Formula & Space group & System & Theory & Remark & Result \\
\hline
rutile GeO2 & - & Ni-for-Ge substitution (Ni_Ge), lowest formation energy configuration for each q & DFT-HSE06 & the supercell may bias an open shell's anisotropy; not checked against measurements & lowest principal value of the force dipole tensor at defect charge q = -2, Fermi level at the top of the valence band (positive when it dilates the crystal) 6.0 eV; middle of the three eigenvalues of the elastic dipole P, charge state q = -2, Fermi level pinned at the VBM, P > 0 for expansion 11.7 eV; highest elastic dipole principal value for the defect with charge -2, Fermi level at the top of the valence band (expansion positive) 13.6 eV \\
HfZrO4 & Pc & interstitial N, an ordered alloy, in its lowest form at each charge & DD-r²SCAN & the same atoms are lower as another defect; not checked against measurements & lowest principal value of the force dipole tensor at defect charge q = -3, Fermi level at the top of the valence band (positive when it dilates the crystal) 6.5 eV; middle of the three eigenvalues of the elastic dipole P, charge state q = -3, Fermi level pinned at the VBM, P > 0 for expansion 17.2 eV; highest elastic dipole principal value for the defect with charge -3, Fermi level at the top of the valence band (expansion positive) 27.3 eV \\
4H-SiC & P6_3mc & F–P complex (F_C–P_Si), lowest formation energy configuration for each q & DFT-HSE06 & not checked against measurements & lowest principal value of the force dipole tensor at defect charge q = +1, Fermi level at the top of the valence band (positive when it dilates the crystal) -0.2 eV; middle of the three eigenvalues of the elastic dipole P, charge state q = +1, Fermi level pinned at the VBM, P > 0 for expansion 8.7 eV; highest elastic dipole principal value for the defect with charge +1, Fermi level at the top of the valence band (expansion positive) 15.8 eV \\
m-ZrO2 & - & O vacancy (V_O), lowest formation energy configuration for each q & DD-r²SCAN & the supercell may bias an open shell's anisotropy; not checked against measurements & lowest principal value of the force dipole tensor at defect charge q = +1, Fermi level at the top of the valence band (positive when it dilates the crystal) -4.1 eV; middle of the three eigenvalues of the elastic dipole P, charge state q = +1, Fermi level pinned at the VBM, P > 0 for expansion -1.4 eV; highest elastic dipole principal value for the defect with charge +1, Fermi level at the top of the valence band (expansion positive) 0.2 eV \\
rutile SnO2 & P4_2/mnm & O interstitial (O_i), lowest formation energy configuration for each q & DFT-HSE06 & the supercell may bias an open shell's anisotropy; not checked against measurements & lowest principal value of the force dipole tensor at defect charge q = +1, Fermi level at the top of the valence band (positive when it dilates the crystal) -3.1 eV; middle of the three eigenvalues of the elastic dipole P, charge state q = +1, Fermi level pinned at the VBM, P > 0 for expansion 14.3 eV; highest elastic dipole principal value for the defect with charge +1, Fermi level at the top of the valence band (expansion positive) 24.6 eV \\
wurtzite AlN & P63mc & B on Al's site next to C on N's site, in its lowest form at each charge & DD-r²SCAN & not checked against measurements & lowest principal value of the force dipole tensor at defect charge q = -1, Fermi level at the top of the valence band (positive when it dilates the crystal) -13.9 eV; middle of the three eigenvalues of the elastic dipole P, charge state q = -1, Fermi level pinned at the VBM, P > 0 for expansion -4.3 eV; highest elastic dipole principal value for the defect with charge -1, Fermi level at the top of the valence band (expansion positive) -3.1 eV \\
Ga1 In1 O4 Zn1 & P2/m & zinc divacancy (V_Zn–V_Zn), cations ordered, energetically most favourable configuration at each charge & DFT-r2SCAN & the pair may not be bound; the supercell may bias an open shell's anisotropy; not checked against measurements & lowest principal value of the force dipole tensor at defect charge q = -3, Fermi level at the top of the valence band (positive when it dilates the crystal) -11.0 eV; middle of the three eigenvalues of the elastic dipole P, charge state q = -3, Fermi level pinned at the VBM, P > 0 for expansion 1.2 eV; highest elastic dipole principal value for the defect with charge -3, Fermi level at the top of the valence band (expansion positive) 4.7 eV \\
monoclinic HfO2 & P2_1/c & Te-for-O substitution (Te_O), lowest formation energy configuration for each q & DD-r²SCAN & not checked against measurements & P_min (q = 0), lowest principal value of the elastic dipole tensor P_ij (P > 0 for expansion) 5.9 eV; intermediate principal elastic dipole component, charge 0 (sign convention: positive = expansive) 19.4 eV; largest principal value of the elastic dipole tensor in charge state 0 (positive for lattice expansion) 42.3 eV \\
β-Ga2O3 & - & Rh-for-Ga substitution (Rh_Ga), lowest formation energy configuration for each q & DD-r²SCAN & the supercell may bias an open shell's anisotropy; not checked against measurements & lowest principal value of the force dipole tensor at defect charge q = +2, Fermi level at the top of the valence band (positive when it dilates the crystal) 0.6 eV; middle of the three eigenvalues of the elastic dipole P, charge state q = +2, Fermi level pinned at the VBM, P > 0 for expansion 3.1 eV; highest elastic dipole principal value for the defect with charge +2, Fermi level at the top of the valence band (expansion positive) 4.7 eV \\
Si & - & Ge-vacancy complex (Ge_Si–V_Si), lowest formation energy configuration for each q & DFT-HSE06 & the spin is unsure & P_min (q = 0), lowest principal value of the elastic dipole tensor P_ij (P > 0 for expansion) -19.5 eV; intermediate principal elastic dipole component, charge 0 (sign convention: positive = expansive) -19.1 eV; largest principal value of the elastic dipole tensor in charge state 0 (positive for lattice expansion) 1.2 eV \\
α-Ti & P6_3/mmc & Cd substitutional (Cd_Ti) & DFT-PBEsol & this method missed its lab check & minimum principal component of the elastic dipole tensor (positive = expansive) 1.1 eV; intermediate principal elastic dipole component (sign convention: positive = expansive) 1.1 eV; P_1 (elastic dipole principal values ordered P_1 ≥ P_2 ≥ P_3, positive for dilatation of the crystal) 3.5 eV \\
bixbyite In2O3 & Ia-3 & Na-for-In substitution (Na_In), lowest formation energy configuration for each q & DFT-r2SCAN & not checked against measurements & lowest principal value of the force dipole tensor at defect charge q = -2, Fermi level at the top of the valence band (positive when it dilates the crystal) 4.7 eV; middle of the three eigenvalues of the elastic dipole P, charge state q = -2, Fermi level pinned at the VBM, P > 0 for expansion 4.7 eV; highest elastic dipole principal value for the defect with charge -2, Fermi level at the top of the valence band (expansion positive) 6.2 eV \\
corundum (Al2O3) & - & Al vacancy (V_Al), lowest formation energy configuration for each q & HSEsol & the supercell may bias an open shell's anisotropy; not checked against measurements & lowest principal value of the force dipole tensor at defect charge q = -1, Fermi level at the top of the valence band (positive when it dilates the crystal) 4.5 eV; middle of the three eigenvalues of the elastic dipole P, charge state q = -1, Fermi level pinned at the VBM, P > 0 for expansion 7.3 eV; highest elastic dipole principal value for the defect with charge -1, Fermi level at the top of the valence band (expansion positive) 9.7 eV \\
β-Si3N4 & - & H–O complex (H_i–O_i), lowest formation energy configuration for each q & DD-r²SCAN & not checked against measurements & lowest principal value of the force dipole tensor at defect charge q = +1, Fermi level at the top of the valence band (positive when it dilates the crystal) 3.3 eV; middle of the three eigenvalues of the elastic dipole P, charge state q = +1, Fermi level pinned at the VBM, P > 0 for expansion 3.4 eV; highest elastic dipole principal value for the defect with charge +1, Fermi level at the top of the valence band (expansion positive) 9.4 eV \\
wurtzite GaN & P63mc & Na on Ga's site, in its lowest form at each charge & DD-r²SCAN & not checked against measurements & P_min (q = 0), lowest principal value of the elastic dipole tensor P_ij (P > 0 for expansion) 10.9 eV; intermediate principal elastic dipole component, charge 0 (sign convention: positive = expansive) 11.3 eV; largest principal value of the elastic dipole tensor in charge state 0 (positive for lattice expansion) 11.7 eV \\
BN & F-43m & vacancy of B next to interstitial H, in its lowest form at each charge & DFT-HSE06 & not checked against measurements & lowest principal value of the force dipole tensor at defect charge q = -2, Fermi level at the top of the valence band (positive when it dilates the crystal) 3.3 eV; middle of the three eigenvalues of the elastic dipole P, charge state q = -2, Fermi level pinned at the VBM, P > 0 for expansion 9.3 eV; highest elastic dipole principal value for the defect with charge -2, Fermi level at the top of the valence band (expansion positive) 9.3 eV \\
α-MoSi2 & I4/mmm & Zn on Mo's site & DFT-r2SCAN & not checked against measurements & minimum principal component of the elastic dipole tensor (positive = expansive) -0.8 eV; intermediate principal elastic dipole component (sign convention: positive = expansive) 6.7 eV; P_1 (elastic dipole principal values ordered P_1 ≥ P_2 ≥ P_3, positive for dilatation of the crystal) 6.7 eV \\
zincblende Si0.5Ge0.5 & - & Co-for-Si substitution (Co_Si), atomically ordered alloy, global-minimum geometry for each charge state q & DFT-HSE06 & not checked against measurements & P_min (q = 0), lowest principal value of the elastic dipole tensor P_ij (P > 0 for expansion) -2.5 eV; intermediate principal elastic dipole component, charge 0 (sign convention: positive = expansive) -2.5 eV; largest principal value of the elastic dipole tensor in charge state 0 (positive for lattice expansion) 4.9 eV \\
α-quartz SiO2 & P3221 & interstitial Si, in its lowest form at each charge & DFT-HSE06 & not checked against measurements & lowest principal value of the force dipole tensor at defect charge q = +2, Fermi level at the top of the valence band (positive when it dilates the crystal) -2.4 eV; middle of the three eigenvalues of the elastic dipole P, charge state q = +2, Fermi level pinned at the VBM, P > 0 for expansion 2.9 eV; highest elastic dipole principal value for the defect with charge +2, Fermi level at the top of the valence band (expansion positive) 9.9 eV \\
In1 P1 & - & vacancy–H complex (V_In–H_i), lowest formation energy configuration for each q & DFT-HSE06 & - & lowest principal value of the force dipole tensor at defect charge q = -2, Fermi level at the top of the valence band (positive when it dilates the crystal) -6.7 eV; middle of the three eigenvalues of the elastic dipole P, charge state q = -2, Fermi level pinned at the VBM, P > 0 for expansion -4.9 eV; highest elastic dipole principal value for the defect with charge -2, Fermi level at the top of the valence band (expansion positive) -4.9 eV \\
wurtzite BeO & P63mc & vacancy of Be next to a vacancy of O, in its lowest form at each charge & DFT-r2SCAN & not checked against measurements & P_min (q = 0), lowest principal value of the elastic dipole tensor P_ij (P > 0 for expansion) 4.2 eV; intermediate principal elastic dipole component, charge 0 (sign convention: positive = expansive) 7.6 eV; largest principal value of the elastic dipole tensor in charge state 0 (positive for lattice expansion) 8.8 eV \\
zinc-blende GaP & F-43m & vacancy of Ga next to interstitial H, in its lowest form at each charge & DD-r²SCAN & not checked against measurements & lowest principal value of the force dipole tensor at defect charge q = -1, Fermi level at the top of the valence band (positive when it dilates the crystal) -5.5 eV; middle of the three eigenvalues of the elastic dipole P, charge state q = -1, Fermi level pinned at the VBM, P > 0 for expansion -1.9 eV; highest elastic dipole principal value for the defect with charge -1, Fermi level at the top of the valence band (expansion positive) 0.0 eV \\